{"formula": "SrPd4Bi2", "case": "film with its surfaces parallel to the (001) planes, film thickness ~11 Å, plane indexed on the ordered lattice, Sn replacing the outermost Bi atoms", "xc": "LDA", "density of states within about 0.2 eV of the Fermi energy [states/eV per atom]": 0.573}
{"formula": "MnIr2Ni6", "sg": "P-1", "xc": "r2SCAN", "remark": "not the ground state", "density of states within about 0.2 eV of the Fermi energy [states/eV per atom]": 0.984, "spin polarization near the Fermi level [%]": -40.53, "largest local magnetic moment (spin contribution) [Bohr magnetons]": 3.534}
{"formula": "Y5N", "sg": "R-3m", "case": "(11-20)-oriented surface, 3.5 Å thick", "xc": "r2SCAN", "density of states within about 0.2 eV of the Fermi energy [states/eV per atom]": 1.479}
{"formula": "aluminum", "sg": "R-3m", "case": "(10-10)-oriented surface, 10.7 Å thick", "xc": "vdW-DF-cx", "density of states within about 0.2 eV of the Fermi energy [states/eV per atom]": 0.446}